Calculated properties

We ran PET-MAD-S 1.6 (machine-learned potential) on rocksalt MgSe (No. 225) and found that its E_form is -1.47 eV/atom. Measurements on it find a formation enthalpy of -272 kJ/mol (NaCl type (B1), 298 K).

We ran MACE-MPA-0 (machine-learned potential) on monoclinic ordered Hf1.5Zr1.5N2O3 (No. 8) and found that its bulk modulus B is 176 GPa.

We ran DFT (PBEsol) on galena (PbS) (No. 225) and found that its calculated largest Eg near the Fermi energy is 0.206 eV and its calculated HOMO-LUMO energy gap ΔEHL is 0.206 eV. As measured, it has a band gap of 0.4 eV (bulk).

When rhombohedral ordered CdSe0.5Te0.375S0.125 (No. 160) is calculated with DFT-LDA (remark: doubtful: it includes the strain energy of another functional's geometry), the E_form is -0.44 eV/atom.

When a neutral Se vacancy defect (site 2 of 3) in a sheet of ordered GeS0.25Se0.75 (periodic cell with 32 atoms) is calculated with HSE06 hybrid DFT (remark: doubtful: the k-points may have missed a band edge, or a crossing of bands), the E_vac − E_VBM is 4.65 eV.

When Cd2Zr2P3Cl3 (C2/m) is calculated with DFT-LDA (remark: doubtful: it includes the strain energy of another functional's geometry), the E_form is -0.84 eV/atom.

When a Se substitutional on Cl in cubic antiperovskite Na3OCl (substituted fraction x = 1/8) is calculated with PW91 (remark: doubtful: it includes the strain energy of another functional's geometry), the substitution energy E_sub is 2.29 eV.

We ran DFT (PBEsol) on Na2TaNbO6 (R3) and found that its calculated E_gap is 2.69 eV.

We ran DFT-LDA on a neutral Ti vacancy defect in hexagonal Hf3Ti2Ga3 (No. 193) (periodic cell with 32 atoms) and found that its mean radial shift ⟨Δr⟩ of the defect's first neighbours (negative if inward) is -0.034 angstrom and its maximum change in position of a host atom is 0.128 angstrom.

We ran r2SCAN meta-GGA on a neutral Zr vacancy in a sheet of YZrCl2 (36-atom cell) and found that its electron work function is 4.78 eV.

When a two-dimensional (2D) nanosheet of hexagonal WSTe (No. 186) (2-layer stack) is calculated with PBE+D3(BJ) (remark: doubtful), the conduction band minimum below the vacuum level is 3.02 eV.

When trigonal TiW3Al2C2 (No. 164) is calculated with DFT (PBEsol), the lattice parameter a is 2.990 angstrom and the lattice parameter c is 27.05 angstrom.

When tetragonal Sc2MnAlC (No. 123) is calculated with DFT-LDA (remark: doubtful: it includes the strain energy of another functional's geometry), the mixing enthalpy with respect to Pm-3m Mn3AlC and Pm-3m Sc3AlC is -84.32 meV per atom.

We ran LAK on a neutral B interstitial defect in monoclinic ZrAl3 (No. 12) (periodic cell with 32 atoms) and found that its N(E) within ~0.4 eV of EF is 0.284 states/eV per atom.

When Si substituting for Ga (site 3 of 4) in Ga4AsSb3 (R3m) (25% Si) is calculated with DFT-LDA, the N(E) within ~0.4 eV of EF is 0.248 states/eV per atom.

We ran DFT-LDA on a neutral vanadium-on-Mn antisite in B2 VMn (supercell of 32 atoms, under manganese-rich conditions) and found that its defect formation energy is 1.26 eV.

When a Co substitutional on Ni in tetragonal NiIrGe (No. 129) (12.5% Co substitution) is calculated with DFT (PBEsol), the near-EF spin polarization is -6.32 %, the total magnetization of the cell is 1.469 μ_B and the largest local magnetic moment (spin contribution) is 0.928 μ_B.

We ran PBE+D3(BJ) on a two-dimensional (2D) nanosheet of trigonal PtS2 (No. 164) (2-layer stack) and found that its electron band mass is 0.37 m_0.

We ran DFT-LDA on a neutral C interstitial defect in δ-HfN (supercell of 32 atoms, under nitrogen-rich conditions) and found that its defect formation energy is 4.63 eV.

We ran HSE06@PBE on the (001) surface plane of ST12 Ge (5.3 Å thick hydrogen-passivated film) and found that its calculated E_gap is 2.45 eV.

When the (11-20) surface plane of rhombohedral ordered Ga0.8Al0.2P (No. 160) (5.8 Å thick film) is calculated with DFT (PBEsol), the E_vac − E_VBM is 5.45 eV.

We ran HSE06+D3(BJ)-ATM on a neutral O vacancy defect (site 2 of 3) in orthorhombic LaYAl2O6 (No. 44) (periodic cell with 60 atoms) and found that its calculated largest Eg near the Fermi energy is 3.224 eV and its calculated HOMO-LUMO energy gap ΔEHL is 2.509 eV.

When a Cr substitutional on Mo (next to 3 Se and 3 Te) in hexagonal MoSeTe (No. 187) (25% Cr substitution) is calculated with rev-vdW-DF2 (remark: doubtful), the lattice parameter a is 3.399 angstrom, the lattice parameter c is 26.95 angstrom, the mean dopant–neighbour distance over the 6 closest atoms is 2.546 angstrom and the atomic volume change ΔΩ/Ω0 is -1.754 %.

We ran MACE-MPA-0 (machine-learned potential) on a Sb substitutional on Cd (site 4 of 4) in monoclinic MgCd4ZnTe6 (No. 8) (substituted fraction x = 1/12) and found that its substitution energy E_sub is 1.95 eV.